First-principles data

Pb2TiSiO6 [P4/mmm]
functional: PBE
length of lattice vector a: 5.395 Å
unit-cell edge length c: 3.945 Å
ρ: 8.480 g/cc
mean nearest-neighbour distance: 2.037 Å
smallest first-neighbour distance of lead: 2.697 Å
longest Pb–neighbour distance in the first coordination sphere: 2.746 Å

ScGa3O6 [Cm], +0.8% isotropic strain within the (001) plane
functional: PET-OMat-S (machine-learned potential)
strain energy Es: 0.719 meV per atom
average in-plane stress (σxx + σyy)/2 (tensile > 0): 1.467 GPa